DFT results

Within AM05, MgNbCu<sub>2</sub> [No. 225] is found to have a DOS within ~0.2 eV of E<sub>F</sub> of 0.551 states/eV per atom and a mean Fermi speed of 4.210 10⁵ m/s.

Within PBEsol, tetragonal ordered K0.25Rb0.75LiTe [I4mm, No. 107] (-1.5% isotropic strain within the (001) plane) is found to have a volume of 30.3 Å³ per atom.

Within MS-B86bl, BaAg<sub>2</sub>As<sub>2</sub> [No. 139] is found to have a reflectivity R(λ = 589 nm) of 38.49 %, an index of refraction at 589 nm of 2.720, an imaginary part of the refractive index at 589 nm of 1.962, an index of refraction at 193 nm of 1.379 and an imaginary part of the refractive index at 193 nm of 1.787.

C<sub>2</sub>HgN<sub>2</sub>Se<sub>2</sub> [No. 14] (-3% uniaxial strain along [010], other dimensions held) was studied in r²SCAN+D3(BJ), where its calculated E<sub>g</sub>^dir equals 2.521 eV.

SrPdSe [No. 109] was studied in r2SCAN, where its volume equals 23.7 Å³ per atom.

PbZrO<sub>3</sub> [No. 167] (+1.5% shear strain between [1-100] and [0001]) was studied in SevenNet-0+D3(BJ) (machine-learned potential), where its strain energy equals -0.668 meV per atom and its τ equals 0.087 GPa.

Ti<sub>2</sub>Ru<sub>7</sub> [No. 69] (+1.5% uniaxial strain along [001]) was studied in PBEsol, where its volume equals 14.4 Å³ per atom.

Within PBEsol, DyKTe2 [R-3m] is found to have a lowest zone-centre optic mode frequency (negative when imaginary) of 88.84 cm-1.

Within TM, MgZrPd<sub>2</sub> [No. 225] is found to have a DOS within ~0.2 eV of E<sub>F</sub> of 0.663 states/eV per atom and a mean Fermi speed of 4.985 10⁵ m/s.

Within r2SCAN, Ga<sub>3</sub>AlNP<sub>3</sub> [No. 38] is found to have a formation enthalpy of -0.49 eV atom⁻¹.

Within PET-OMat-S (machine-learned potential), CrCo<sub>4</sub>Ga<sub>3</sub> [No. 123] is found to have a lowest zone-centre optic mode frequency (negative when imaginary) of 95.41 cm-1.

BeCu<sub>2</sub>GeTe<sub>4</sub> [No. 82] was studied in ωB97X, where its calculated E<sub>g</sub>^dir equals 5.154 eV.